DFT results

Crystal; Symmetry; System; Method; Remark; Result
orthorhombic Nb3V2N5; Amm2; +1% biaxial strain in the (100) plane; PBE; -; theoretical bandgap 0.0 eV
Ti3Cr3C2N4; P3m1; -; LDA; -; "length of lattice vector a 2.921 Å; c lattice constant 13.99 Å; ρ 6.096 g/cm³; mean nearest-neighbor separation 2.022 Å"
orthorhombic ordered ZrSi0.5Ge0.5O4; Pmmm; -1% biaxial strain in the (010) plane; PBEsol; -; "hole effective mass (harmonic mean over directions) 2.342 m0; strain energy per atom 4.139 meV/atom; mean biaxial stress (tension positive) -6.079 GPa"
tetragonal ordered Zr0.5Ti0.5Ge0.5Si0.5O4; I-4m2; at 10 GPa; PBEsol; -; hole effective mass (harmonic mean over directions) 6.357 m0
orthorhombic Ru3Ir; Pmm2; -; AM05; -; "D(E) averaged from about 0.2 eV below to about 0.2 eV above E_F 0.789 states/eV per atom; Fermi-surface average of v_F 5.923 10⁵ m/s"
orthorhombic TaTi3Si4; Pmmm; +4.5% biaxial strain in the (001) plane, other dimensions held; LAK; -; D(E) averaged from about 0.2 eV below to about 0.2 eV above E_F 0.570 states/eV per atom
triclinic ordered Hf0.25Zr0.75O2; P1; +1.5% uniaxial strain along [001]; MACE-MPA-0+D3(BJ) (machine-learned potential); -; "strain energy per atom 1.556 meV/atom; tension-positive uniaxial stress 2.940 GPa"
rhombohedral TaWMo3Cu; R3m; -; r2SCAN; -; D(E) averaged from about 0.2 eV below to about 0.2 eV above E_F 0.640 states/eV per atom
Sn3N4; P31c; -; PET-OMat-S+D3(BJ) (machine-learned potential); -; volume per atom 17 A^3/atom
rhombohedral sodium yttrium fluoride; R-3m; -; PET-MAD-S 1.6 (machine-learned potential); -; bulk modulus 58 GPa
monoclinic ordered Zr0.5Hf0.5Si2; P2/c; -; PBEsol; -; mean bond length between the Hf site and its 10 nearest neighbours 2.799 Å
BiSb3Te6; R3m; +1% biaxial strain in the (0001) plane; PBE+D3(BJ); -; perpendicular strain ε_⊥ along the (0001) normal -1.076 %
hexagonal Zr6BSnSi; P-62c; -; PET-OMat-S (machine-learned potential); -; volume per atom 20 A^3/atom
trigonal AuCuSnBi; P3m1; +2% biaxial strain in the (11-20) plane, other dimensions held; SevenNet-l3i5 (machine-learned potential); -; frequency of the lowest Γ-point optical mode (negative values denote imaginary frequencies) 38.89 1/cm
tetragonal silver(I,III) oxide; P42/mmc; +0.75% biaxial strain in the (001) plane; PBEsol; -; perpendicular strain ε_⊥ along the (001) normal -0.774 %
rhombohedral Li2HfMoO6; R3; -0.8% biaxial strain in the (0001) plane; HSE06; -; theoretical bandgap 4.5 eV
ZrMoS4; -; 2D sheet, +0.5% biaxial strain in its plane; PBE; -; "strain energy per atom 0.755 meV/atom; mean in-plane stress (σ_xx + σ_yy)/2 (negative in compression) 0.619 N/m"
tetragonal ordered Mg0.2Zn0.8O; I-4m2; -; SevenNet-0 (machine-learned potential); -; volume per atom 12 A^3/atom
hexagonal NbW2Mo3S6Se6; P-62m; -1.5% uniaxial strain along [0001]; GFN1-xTB (tight binding); -; volume per atom 18 A^3/atom
monoclinic ordered In0.5Ga0.25Al0.25P; Cm; -2% biaxial strain in the (001) plane; r2SCAN; -; "length of lattice vector a 13.04 Å; unit-cell edge length b 3.929 Å; c lattice constant 7.070 Å; ρ 4.178 g/cm³; mean nearest-neighbor separation 2.393 Å; shortest center-to-vertex distance in the Ga coordination polyhedron 2.350 Å"
hexagonal Ba2Li2CS; P-6m2; -; PET-MAD-S 1.6 (machine-learned potential); -; frequency of the lowest Γ-point optical mode (negative values denote imaginary frequencies) 52.55 1/cm
orthorhombic HfZr2TaMo2; Imm2; +1.5% biaxial strain in the (001) plane; PBEsol; -; "D(E) averaged from about 0.2 eV below to about 0.2 eV above E_F 1.095 states/eV per atom; strain energy per atom 4.599 meV/atom; mean biaxial stress (tension positive) 2.526 GPa"
VSeTe; -; 2D sheet; PBEsol; -; "mean nearest-neighbor separation 2.522 Å; thickness t measured between outermost atomic centres 3.400 Å; length of lattice vector a 3.223 Å; unit-cell edge length b 6.230 Å; mean bond length between the V site and its 8 nearest neighbours 2.672 Å"
trigonal In3Ga3P5As; P3m1; -; GFN1-xTB (tight binding); -; volume per atom 24 A^3/atom
trigonal ordered Mg0.25Zn0.75O; P3m1; -1% uniaxial strain along [0001]; PBEsol; without LO-TO splitting; maximum zone-center phonon frequency (no LO-TO splitting) 585 1/cm
ZrWC2; P4/mmm; -; LDA; -; theoretical bandgap 0.0 eV
hexagonal Ti3B2Si; P63/mmc; -0.8% biaxial strain in the (0001) plane; CHGNet 0.3.0 (machine-learned potential); -; volume per atom 13 A^3/atom
trigonal ordered In0.125Ga0.875As; P3m1; -; PW91; doubtful: it includes the strain energy of another functional's geometry; formation energy -0.3 eV/atom
trigonal ordered Cd0.25Zn0.75S; P3m1; -; PBEsol; -; "length of lattice vector a 3.855 Å; c lattice constant 12.74 Å; ρ 4.424 g/cm³; mean nearest-neighbor separation 2.339 Å; shortest center-to-vertex distance in the S coordination polyhedron 2.307 Å; longest S–neighbour distance in the first coordination sphere 2.504 Å"
orthorhombic K2Zn3P2Cl2; Ima2; -; PBE; -; "ρ 2.679 g/cm³; mean nearest-neighbor separation 2.518 Å; length of lattice vector a 14.04 Å; unit-cell edge length b 10.81 Å; c lattice constant 6.653 Å; first-shell ⟨d⟩ at the Cl site 2.436 Å"
orthorhombic cobalt digermanide; Cmce; +1% uniaxial strain along [010]; PBEsol; -; "longest Co–neighbour distance in the first coordination sphere 2.508 Å; mean transverse strain ε_trans -0.269 %"
TaMoCuAl5; P4/mmm; -; PBEsol; -; bulk modulus 147 GPa